DFT results

PBEsol ΔSCF on r2SCAN+rVV10 geometries run on SiO₂(101) (α-cristobalite, single SiOH: 4.9 nm⁻²), surface O atom (bonded to Si, and to Mn of the adsorbate; 0.3 Å below the adsorbate-free surface's top heavy atom) beside the adsorbed product of the step O-Mn(EtCp)* + H2S → O-Mn(SH)* + EtCpH (earlier: Mn(EtCp)2 binds at O-H and loses EtCp as EtCpH), surface coverage 0.61 nm⁻² (remark: its lab check passed, but had no case like this; the product may have lower forms) finished: core-level O 1s binding energy (from the vacuum level of the adsorbate-free surface, calibrated to one measured line) = 536.06 eV, core-level O 1s binding-energy shift (relative to the substrate's own line) = -1.88 eV